Computed values

| compound | space group | theory | net magnetization [μB/atom] |
|---|---|---|---|
| Bi2O8PuSr | Cmmm, orthorhombic | r2SCAN meta-GGA | 0.00 |
| Cr2Mn7Nb3 | R-3m, rhombohedral | r2SCAN meta-GGA | 0.71 |
| Cs3O9ThU2 | P3m1, trigonal | r2SCAN+U | 0.07 |
| MnTeY3 | P21/m, monoclinic | r2SCAN+rVV10 | 0.00 |
| Ni2PtS4 | Imma, orthorhombic | r2SCAN meta-GGA | 0.00 |
| Te4UYb | Imm2, orthorhombic | r2SCAN+rVV10 | 0.00 |
| As2BaMnRh | I-4m2, tetragonal | r2SCAN meta-GGA | 0.00 |
| MnTiF6·6H2O | R-3, rhombohedral | r2SCAN+U+rVV10 | 0.19 |
| AgCe3S6 | Cmc21, orthorhombic | r2SCAN meta-GGA | 0.00 |
| K2Np3O12Sc | R-3m, rhombohedral | r2SCAN meta-GGA | 0.00 |
| CoIr3La2Si4 | P-4m2, tetragonal | r2SCAN meta-GGA | 0.00 |
| Co3La2NiSi4 | P-4m2, tetragonal | r2SCAN meta-GGA | 0.00 |
| Ba3Si2 | Cmmm, orthorhombic | r2SCAN meta-GGA | 0.00 |
| CoFrS2 | Immm, orthorhombic | r2SCAN+rVV10 | 0.15 |
| Cs2O6Rb3U | C2/m, monoclinic | r2SCAN meta-GGA | 0.08 |
| Ag2Cl7Cu2 | P-1, triclinic | r2SCAN+U+rVV10 | 0.00 |